Calculations on W3Rh2Pt (P3m1, #156) with mBEEF yield a mean density of states in a window of roughly ±0.2 eV centred on EF of 0.882 states/eV per atom. Calculations on ScCuAg (I4mm, #107) with rev-vdW-DF2 yield a mean density of states in a window of roughly ±0.2 eV centred on EF of 0.396 states/eV per atom and a mean carrier speed at the Fermi energy of 5.043 10⁵ m/s. Calculations on SrAlSn3 (I4mm) with GGA-PBEsol yield a mean density of states in a window of roughly ±0.2 eV centred on EF of 0.394 states/eV per atom, a direction-averaged Drude plasma frequency of 5.911 eV, a free-carrier plasma energy in the ab plane of 7.096 eV, a c-axis unscreened plasma energy of 2.031 eV, a product of resistivity and electron mean free path, averaged over directions of 14.87 10⁻¹⁶ Ω m² and a resistivity–mean free path product in the basal plane of 10.60 10⁻¹⁶ Ω m². With WC, we obtain for B2 PdCu a mean density of states in a window of roughly ±0.2 eV centred on EF of 0.925 states/eV per atom and a mean carrier speed at the Fermi energy of 3.198 10⁵ m/s. With PBEsol+SOC, we obtain for V3CrRu4 (Im-3m, #229) a mean density of states in a window of roughly ±0.2 eV centred on EF of 1.177 states/eV per atom, a max. atomic spin moment ms of 2.364 μ_B and a largest single-atom μ_orb (magnitude) of 0.005 μ_B. With GGA-PBEsol, we obtain for SrNiCuSi (R3m, #160) a mean density of states in a window of roughly ±0.2 eV centred on EF of 0.462 states/eV per atom, a mean carrier speed at the Fermi energy of 5.551 10⁵ m/s, a GH of 37.11 GPa, a VRH Young's modulus of 96.13 GPa, an elastic stiffness c11 of 189.6 GPa and an elastic stiffness c12 of 65.11 GPa. With mBEEF, we obtain for VW3N4 (Amm2, #38) a mean density of states in a window of roughly ±0.2 eV centred on EF of 0.490 states/eV per atom. With HSE06 hybrid DFT, we obtain for BaNi2Si (R-3m, #166) a mean density of states in a window of roughly ±0.2 eV centred on EF of 0.599 states/eV per atom, a mean carrier speed at the Fermi energy of 5.237 10⁵ m/s, a GH of 28.03 GPa, a VRH Young's modulus of 75.03 GPa, an elastic stiffness c11 of 161.9 GPa and an elastic stiffness c12 of 64.67 GPa. Calculations on Nb6InSn (Pm-3, #200) ([001] axis strained uniaxially by +2%) with OFR2 yield a mean density of states in a window of roughly ±0.2 eV centred on EF of 1.417 states/eV per atom. Calculations on VNb6In (Pm-3, #200) with MS2 yield a mean density of states in a window of roughly ±0.2 eV centred on EF of 1.053 states/eV per atom. Calculations on AlLaRu2Ge2 (P4mm, #99) with GGA-PBEsol yield a mean density of states in a window of roughly ±0.2 eV centred on EF of 0.622 states/eV per atom, a direction-averaged Drude plasma frequency of 3.122 eV, a free-carrier plasma energy in the ab plane of 2.761 eV, a c-axis unscreened plasma energy of 3.740 eV, a product of resistivity and electron mean free path, averaged over directions of 16.60 10⁻¹⁶ Ω m² and a resistivity–mean free path product in the basal plane of 20.58 10⁻¹⁶ Ω m². With AM05, we obtain for LaCu2Ga3 (P6/mmm) a mean density of states in a window of roughly ±0.2 eV centred on EF of 0.293 states/eV per atom, a GH of 55.79 GPa, a VRH Young's modulus of 142.2 GPa, an elastic stiffness c11 of 156.2 GPa, an elastic stiffness c12 of 74.64 GPa and an elastic stiffness c13 of 71.68 GPa. Calculations on 1T-NbTe2 (at 2 gigapascals) with rVV10 yield a mean density of states in a window of roughly ±0.2 eV centred on EF of 0.705 states/eV per atom and a mean carrier speed at the Fermi energy of 4.210 10⁵ m/s. Calculations on Mn3Ir (Pm-3m, #221) with LAK yield a mean density of states in a window of roughly ±0.2 eV centred on EF of 0.578 states/eV per atom, a mean carrier speed at the Fermi energy of 4.225 10⁵ m/s, a near-EF spin polarization of -12.01 % and a max. atomic spin moment ms of 4.081 μ_B. Experimentally, Mn3Ir (Pm-3m) has an ordered moment of 2.6 μB (L12 (AuCu3 type), for Mn). Calculations on TaS (I41md, #109) with WC yield a mean density of states in a window of roughly ±0.2 eV centred on EF of 0.494 states/eV per atom and a mean carrier speed at the Fermi energy of 5.126 10⁵ m/s. Calculations on W3Ge (P4/mmm) with optPBE-vdW yield a mean density of states in a window of roughly ±0.2 eV centred on EF of 0.838 states/eV per atom and a mean carrier speed at the Fermi energy of 4.431 10⁵ m/s.